| formula | space group | theory | λ at the reflectance dip [nm] | reflectance at the dip [%] |
|---|---|---|---|---|
| Cr3Se4 | P-3m1 | r2SCAN+rVV10 | 520 | 28 |